Simulation summary

T-phase (P42/nmc) HfO$_2$ (101) film with 8 layers of metal ions and vacuum on both sides, indexed on a 3.6 × 3.6 × 5.2 Å cell, with 4 × (O replaced by 2 F) on each face per 45 Å² cell / r²SCAN+rVV10 (remark: not checked against measurements; it may have no barrier to the lower form; only metastable) / relative change in interlayer spacing from the bulk value for cation layers 1 and 2 (layer 1 at the face with the higher vacuum level): 13.9 % / relative change in interlayer spacing from the bulk value for cation layers 2 and 3 (layer 1 at the face with the higher vacuum level): 1.9 % / relative change in interlayer spacing from the bulk value for cation layers 3 and 4 (layer 1 at the face with the higher vacuum level): 0.7 % / relative change in interlayer spacing from the bulk value for cation layers 4 and 5 (layer 1 at the face with the higher vacuum level): 0.2 % / relative change in interlayer spacing from the bulk value for cation layers 5 and 6 (layer 1 at the face with the higher vacuum level): 0.6 %
free-standing (001) slab of polar orthorhombic (Pca21) ZrO$_2$ with 6 cation layers, polar axis c, with 2 × (O replaced by NH) on each face per 27 Å² cell, faces named by its polarization as cut / r²SCAN+rVV10 (remark: not checked against measurements; the film left that phase as it relaxed, and what it became depends on the search) / expansion (+) or contraction (−) of the 1–2 cation layer spacing relative to bulk (numbering starts at the face the polarization points toward): -0.6 % / expansion (+) or contraction (−) of the 2–3 cation layer spacing relative to bulk (numbering starts at the face the polarization points toward): 3.9 % / expansion (+) or contraction (−) of the 3–4 cation layer spacing relative to bulk (numbering starts at the face the polarization points toward): 3.7 % / expansion (+) or contraction (−) of the 4–5 cation layer spacing relative to bulk (numbering starts at the face the polarization points toward): 3.8 % / expansion (+) or contraction (−) of the 5–6 cation layer spacing relative to bulk (numbering starts at the face the polarization points toward): -0.7 %
a free-standing (011) film of 8 cation layers cut from polar orthorhombic (Pca21) Hf0.5Zr0.5O2, polar axis c, Hf and Zr in alternate planes, with 3 × (O added as a peroxide) on each face per 37 Å² cell / r²SCAN+rVV10 (remark: not checked against measurements) / expansion (+) or contraction (−) of the 1–2 cation layer spacing relative to bulk (numbering starts at the face the polarization points toward): -11.9 % / expansion (+) or contraction (−) of the 2–3 cation layer spacing relative to bulk (numbering starts at the face the polarization points toward): 8.4 % / expansion (+) or contraction (−) of the 3–4 cation layer spacing relative to bulk (numbering starts at the face the polarization points toward): -4.0 % / expansion (+) or contraction (−) of the 4–5 cation layer spacing relative to bulk (numbering starts at the face the polarization points toward): 4.0 % / expansion (+) or contraction (−) of the 5–6 cation layer spacing relative to bulk (numbering starts at the face the polarization points toward): -2.0 % / expansion (+) or contraction (−) of the 6–7 cation layer spacing relative to bulk (numbering starts at the face the polarization points toward): 8.3 %